Computed values

SrIn2Bi (Pmmn), (100) surface, 9.7 Å film
functional: vdW-DF2
electronic DOS in a window of about ±0.2 eV centered on the Fermi energy: 0.369 states/eV per atom